First-principles data

Sr3Ti5O12 in C2/c was studied in DFT-HSE06, where its theoretical least direct gap equals 2.41 eV.
BaSn$_2$O$_3$ in Pca2$_1$ was studied in r²SCAN+rVV10, where its hole mass (along a) equals 0.57 m_e, its hole mass (along c) equals 1.4 m_e and its hole mass (along b) equals 4.6 m_e.
Within DFT-r2SCAN, Mn$_3$FeTe$_6$ in R3 (remark: metallic, and in good metals electrons carry most of the heat) is found to have a bulk over shear modulus of 2.23, a longitudinal sound speed of 3.42 km/s, a transverse sound speed of 1.81 km/s, a mean sound speed of 2.03 km/s, a Debye temperature of 204 K and a minimum lattice thermal conductivity of 0.45 W/(m K).
AlSiPo in R-3m was studied in r²SCAN+rVV10, where its field gradient Vzz (Po) equals -7.62 ×10²¹ V/m² and its field gradient's asymmetry (Po) equals 0.00.